DFT results

With r2SCAN shifted to the HSE06 gap, we obtain for SrPdF6 (strontium palladium fluoride) in R-3 a real part of the refractive index at 589 nm with the electric field perpendicular to c of 1.65 and a refractive index at 589 nm for light polarized along c of 1.67.
With r2SCAN+U shifted to the HSE06 gap, we obtain for Y2Mn3Sb3O14 in C2/m a refractive index n for 589 nm light polarised almost normal to the a–b plane of 1.94, a principal refractive index at 589 nm (9° from a) of 2.00 and a b-axis refractive index at 589 nm of 2.01.
With r2SCAN+rVV10 shifted to the HSE06 gap, we obtain for SrHgTc2O8 (strontium mercury technetium oxide) in P-3m1 a real part of the refractive index at 589 nm with the electric field perpendicular to c of 2.24 and a refractive index at 589 nm for light polarized along c of 2.08.
Calculations on FrFe2Te3 (francium iron telluride) in Cmcm with r2SCAN+rVV10 shifted to the HSE06 gap yield a na(589 nm) of 3.63, a b-axis refractive index at 589 nm of 3.42 and a refractive index at 589 nm for light polarized along c of 3.49.
With r2SCAN+rVV10 shifted to the HSE06 gap, we obtain for C8H6N4O2 in P21/c a principal refractive index at 589 nm (4° from a) of 1.61, a refractive index n for 589 nm light polarised almost normal to the a–b plane of 1.97 and a b-axis refractive index at 589 nm of 1.99.
In experiments on AgAsS2 (trechmannite, R-3), the refractive index is 2.6 (single crystal, at 589 nm, in the basal plane). With r2SCAN shifted to the HSE06 gap, we obtain for AgAsS2 in Cc a principal refractive index at 589 nm (13° from a) of 3.08, a 589 nm refractive index for polarization 12° off the c-axis of 3.50 and a b-axis refractive index at 589 nm of 3.61.
With r2SCAN+rVV10 shifted to the HSE06 gap, we obtain for CsCmTe2 in R-3m a real part of the refractive index at 589 nm with the electric field perpendicular to c of 3.05 and a refractive index at 589 nm for light polarized along c of 2.66.
Calculations on K3Dy2YTe6 (potassium dysprosium yttrium telluride) in C2/m with r2SCAN+rVV10 shifted to the HSE06 gap yield a refractive index along c* at a wavelength of 589 nm of 2.57, a b-axis refractive index at 589 nm of 2.86 and a na(589 nm) of 2.86.
Calculations on SrSmCuTe3 (strontium samarium copper telluride) in Cmcm with r2SCAN+rVV10 shifted to the HSE06 gap yield a na(589 nm) of 3.32, a b-axis refractive index at 589 nm of 3.32 and a refractive index at 589 nm for light polarized along c of 3.40.
With r2SCAN shifted to the HSE06 gap, we obtain for KMnScS3 (potassium manganese scandium sulfide) in Cmcm a na(589 nm) of 2.54, a b-axis refractive index at 589 nm of 2.22 and a refractive index at 589 nm for light polarized along c of 2.59.
Calculations on Na9O2Br3 in P-3m1 with r2SCAN shifted to the HSE06 gap yield a real part of the refractive index at 589 nm with the electric field perpendicular to c of 1.28 and a refractive index at 589 nm for light polarized along c of 2.12.
Calculations on MnGeOTe in P21/m with r2SCAN shifted to the HSE06 gap yield a 589 nm refractive index for polarization 11° off the c-axis of 3.42, a principal refractive index at 589 nm (12° from a) of 3.91 and a b-axis refractive index at 589 nm of 4.55.